Computed values

the cubic Sc2IrCo (110) surface [Fm-3m, No. 225] (4.4 Å thin film) was studied in PBEsol+DMFT, where its largest long-lived d-shell local moment in the paramagnetic state equals 0.602 μ_B, its largest instantaneous d-shell magnetic moment equals 1.504 μ_B and its QP mass enhancement equals 1.540.
CuInCrS4 [Imma] was studied in PBEsol+DMFT, where its largest long-lived d-shell local moment in the paramagnetic state equals 2.924 μ_B and its largest instantaneous d-shell magnetic moment equals 3.197 μ_B.
Within PBEsol+DMFT, a neutral Br vacancy in Ca2MnBr6 [P-31m] (27-atom cell) is found to have a largest long-lived d-shell local moment in the paramagnetic state of 4.880 μ_B and a largest instantaneous d-shell magnetic moment of 4.892 μ_B.
A neutral Ni vacancy (site 1 of 2) in PtNi6Sn [P-6m2] (24-atom cell) was studied in PBEsol+DMFT, where its largest long-lived d-shell local moment in the paramagnetic state equals 0.251 μ_B and its largest instantaneous d-shell magnetic moment equals 1.032 μ_B.
Within PBEsol+DMFT, the monoclinic Ba2NiB2O6 (010) surface [C2/m, No. 12] (7.9 Å thin film) is found to have a largest long-lived d-shell local moment in the paramagnetic state of 1.887 μ_B and a largest instantaneous d-shell magnetic moment of 1.919 μ_B.
Within PBEsol+DMFT, Ga substituting for Al (next to 8 Al, 4 Co, 1 Cu and 1 Ru) in RuCo3CuAl3 [P4mm] (1 in 12) is found to have a largest long-lived d-shell local moment in the paramagnetic state of 1.241 μ_B and a largest instantaneous d-shell magnetic moment of 1.720 μ_B.
Within PBEsol+DMFT, the trigonal Co2Si3 (0001) surface [P-3m1, No. 164] (9.3 Å thin film) is found to have a largest long-lived d-shell local moment in the paramagnetic state of 0.168 μ_B, a largest instantaneous d-shell magnetic moment of 1.327 μ_B and a QP mass enhancement of 1.186.
Within PBEsol+DMFT, cobalt-site molybdenum (Mo_Co) in trigonal Co2AlSi2 [P-3m1, No. 164] (Mo doping level: 8.33%) is found to have a largest long-lived d-shell local moment in the paramagnetic state of 0.163 μ_B and a largest instantaneous d-shell magnetic moment of 1.689 μ_B.
Within PBEsol+DMFT, a neutral F interstitial in Ba2CuWO6 [I4/mmm] (30-atom cell) is found to have a largest long-lived d-shell local moment in the paramagnetic state of 0.915 μ_B and a largest instantaneous d-shell magnetic moment of 0.975 μ_B.
Within PBEsol+DMFT, hexagonal VMo2TaS8 [P-6m2, No. 187] is found to have a largest long-lived d-shell local moment in the paramagnetic state of 0.559 μ_B and a largest instantaneous d-shell magnetic moment of 1.840 μ_B.
Iridium-site gold (Au_Ir) in rhombohedral Fe3Ir [R-3m, No. 166] (1 in every 8 substituted) was studied in PBEsol+DMFT, where its largest long-lived d-shell local moment in the paramagnetic state equals 2.280 μ_B and its largest instantaneous d-shell magnetic moment equals 2.613 μ_B.
Within PBEsol+DMFT, trigonal Ti2W3C2N3 [P3m1, No. 156] is found to have a largest long-lived d-shell local moment in the paramagnetic state of 0.166 μ_B and a largest instantaneous d-shell magnetic moment of 1.502 μ_B.
Within PBEsol+DMFT, hexagonal Co3N is found to have a largest long-lived d-shell local moment in the paramagnetic state of 0.562 μ_B and a largest instantaneous d-shell magnetic moment of 1.574 μ_B.
Within PBEsol+DMFT, the monoclinic CaCoTeO5 (110) surface [C2/c, No. 15] (10.1 Å thin film) is found to have a largest long-lived d-shell local moment in the paramagnetic state of 2.894 μ_B and a largest instantaneous d-shell magnetic moment of 2.920 μ_B.
The (001) surface of TiNb2Mo6 [P-1] (15.1 Å film) was studied in PBEsol+DMFT, where its largest long-lived d-shell local moment in the paramagnetic state equals 0.144 μ_B, its largest instantaneous d-shell magnetic moment equals 1.807 μ_B and its QP mass enhancement equals 1.122.
hexagonal Sc2Mn3Fe [P6_3/mmc, No. 194] was studied in PBEsol+DMFT, where its largest long-lived d-shell local moment in the paramagnetic state equals 0.567 μ_B and its largest instantaneous d-shell magnetic moment equals 2.126 μ_B.